Crystal & Symmetry & Case & Method & Remark & Result \\
\hline
bare TiC(100) & - & ordered monolayer of the phosphonic acid C8H19O3P (R-PO(OH)2 → RPO3H* + ½ H2, R = octyl), 3.57 molecules per nm², 1 per cell & rev-vdW-DF2 & - & number of gauche bonds in the tails 0 per cell; mean number of bonds to the surface 2 per molecule; mean bond length from the molecule's O to the surface's Ti 2.06 Å \\
a-SiO$_{2}$ (4.1 OH/nm²) & - & band of the Si-O stretch of OH bonded to Si (mixed with the motion of the slab's own bonds; the lower in wavenumber of 2 such; 2 modes per cell) at the reacting site after the step O-H* + O-HfBr3* → (O)2HfBr2* + HBr (earlier: HfBr4 binds at O-H and loses Br as HBr), 1.5 nm² cell & PBEsol & not checked against measurements; one small patch, and a learned potential made the glass; the product may have lower forms; rough, from few k-points & infrared intensity (per cell, summed over both in-plane directions) 220 km/mol \\
gaseous PdCpH & - & name: (cyclopentadienyl)hydridopalladium & PBE0-D3(BJ)//ωB97X-D3(BJ) & - & electronic energy of the triplet relative to the singlet 0.37 eV \\
amorphous multicomponent oxide with In, Ga and Zn cations in a mole ratio of 10:1:1 & - & O atom (bonded to 3 In at 2.03 to 2.12 Å), defect-free, quenched sample 5 & r2SCAN with semicore states & such values missed their lab check; a learned potential made the glass & quadrupole coupling C_Q of ¹⁷O 4.56 MHz \\
dissociation of adsorbed WO$_{2}$Cl$_{2}$ into adsorbed WO$_{2}$Cl and Cl on I-covered, Si-terminated tetragonal WSi$_{2}$(112) (5.6 I nm⁻²) & - & 1.24 nm² cell & r2SCAN+rVV10//rev-vdW-DF2 & the same calculation in rev-vdW-DF2 missed its lab check on clean surfaces' barriers; the surface itself rearranges; the layer rearranges into a lower form than its reference; an adsorbed state may be short-lived; the saddle has no imaginary mode on a rigid slab; counts from the reactant's rearranged layer; the top may be too high, as its layer is in a higher form than the reactant's; may include a further rebuilding of the surface & activation barrier from the adsorbed reactant 0.55 eV \\
zinc-doped Hf$_{0.5}$Zr$_{0.5}$O$_{2}$, antipolar orthorhombic phase (Pbca), 3.12% of cation sites doped, 1.56% of oxygen sites vacant as compensation & - & clamped to the polar phase's (111) plane at -2% biaxial strain, in its own lowest orientation, one quasi-random Zr16Hf15ZnO63 cell & r2SCAN+rVV10 & - & effective coordination number of O 3.4; mean bond length of O 2.124 Å \\
vapor-phase conversion of RuOF$_{4}$ and SiH$_{2}$I$_{2}$ into RuOF$_{3}$I and SiH$_{2}$FI by exchange of ligands & - & - & ωB97X-D3(BJ) & - & reaction entropy at 298 K and 1 bar 17.7 J/(mol K); zero-point contribution to the reaction enthalpy 0.3 kJ/mol \\
amorphous oxide of In and Zn in the atomic ratio 2:1 & - & O atom (bonded to 4 In; 2.44 Å from the defect) at an O vacancy holding one H (charge +1; as H on metal; the missing O was bonded to 3 In and 1 Zn; nearest metals In at 2.1 Å, Zn at 2.4 Å, In at 2.6 Å, In at 2.7 Å and In at 3.0 Å) & HSE06 on r2SCAN geometries & such values missed their lab check; a learned potential made the glass; includes a lasting rearrangement of the glass & quadrupole coupling C_Q of ¹⁷O -1.21 MHz \\
gas-phase ion-pair formation e⁻ + MgCp(NHtBu) → MgCp⁻ + NHtBu⁺ (rearranged) + e⁻ & - & - & r2SCAN-D4//ωB97X-D3(BJ) & not checked against measurements & thermochemical threshold energy at 0 K 7.36 eV \\
gas-phase reaction ScCl2(OMe) → ScCl2 + OMe & - & - & a collision-limit estimate on r2SCAN-D4//PBE0-D3(BJ) & not checked against measurements & log10 of an upper bound on the high-pressure rate constant in s⁻¹ (200 °C) -34.0; log10 of an upper bound on the high-pressure rate constant in s⁻¹ (300 °C) -24.8; log10 of an upper bound on the high-pressure rate constant in s⁻¹ (400 °C) -18.4 \\
(001)-oriented polar orthorhombic Hf$_{0.5}$Zr$_{0.5}$O$_{2}$ (space group Pca2_1) between short-circuited nitrogen-terminated TiN(111) electrodes & - & 8 cation planes thick, ordered alloy, rock-salt TiN strained to fit the film, abrupt single-domain model, polarization counted from cubic fluorite, with 1/2 O added for each outermost cation at its top interface, polarized away from the top interface & r2SCAN+rVV10 & not checked against measurements & mean out-of-plane polar cation-anion offset in the bulk 0.29 Å \\
Mo$_{3}$Si & Pm$\bar{3}$n, No. 223 & bound P–vacancy pair, with the vacancy on the Si site,, P next to 12 Mo, including the vacancy's formation, P taken from PH3 with release of H2, removed Si referred to the pure element & r2SCAN & not checked against measurements & solution energy (without zero-point energy) 0.60 eV; solution energy (with zero-point energy) 0.41 eV \\